DFT results

EtOH adsorbed on GaN(10-10), with one NH2 on each top Ga and one H on each top N, coverage 1.01 per nm², intact
functional: r2SCAN+rVV10
E_def,surf: 0.20 eV
adsorbate preparation energy: 0.08 eV
ΔE_int of the deformed adsorbate and slab: -1.00 eV
nonlocal vdW term of the adsorption energy: -0.22 eV

Sn(NMe2)4 adsorbed on hydroxylated monoclinic HfO2(001), with 7.6 bridging OH per nm², coverage 0.95 per nm², intact
functional: r2SCAN+rVV10
remark: at best metastable, as a reacted form is lower in r2SCAN+rVV10
E_def,surf: 1.09 eV
adsorbate preparation energy: 1.25 eV
ΔE_int of the deformed adsorbate and slab: -4.46 eV
nonlocal vdW term of the adsorption energy: -1.09 eV